compound	space group	system	functional	calculated band-gap energy [eV]
AsAuCa	P6̄m2	(112̄0) surface plane, t_film = 6.5 Å	HSE12s	0.00
TaMo3Se6Te2	Cm	-	rVV10	0.00
NbAlF5	C2/m	-	BLYP	0.00
Ta3NbMn2	-	(110) film, about 9 Å thick ({110} on the underlying cubic axes)	HSE06 hybrid DFT	0.00
La4GeP2	Cmcm	(110) surface, 8.1 Å film	GGA-PBEsol	0.00
CdZn3Se2Te2	R3m	(11-20) surface, 8.4 Å film	HSE06 hybrid DFT	2.48
ordered In₀.₄Ga₀.₄Al₀.₂N	C2	(100) surface plane, t_film = 11.1 Å	HSE06 hybrid DFT	1.37
In₄P₄SZn	R3m	-	HSE06 hybrid DFT	1.38
Al₄AsIn₂N₅	P1	-	HSE06 hybrid DFT	2.08
CoGe₂Hf₃	Pnma	(100) surface plane, t_film = 10.5 Å	GGA-PBEsol	0.00
GaAl4As4Sb	I-4m2	(100) surface, 6.1 Å film	HSE06 hybrid DFT	0.49
AuI	C2/m	-	PBEsol+D3(BJ)	0.69